Calculated properties

Formula	Space group	Case	measured	Theory	Result
Ti2TaNbRu4	No. 123	1 + 1 superlattice	-	MACE-MPA-0 (machine-learned potential)	volume 15.2 Å³ per atom
zinc-blende aluminum phosphide	No. 216	-	bulk modulus 95 GPa	SevenNet-0 (machine-learned potential)	bulk modulus 86 GPa
LuZr	P-6m2	1 + 1 superlattice	-	PBEsol+SOC	theoretical band gap 0.00 eV
BiSbSTe2	-	nanosheet	-	PBE+D3	ionization energy 5.15 eV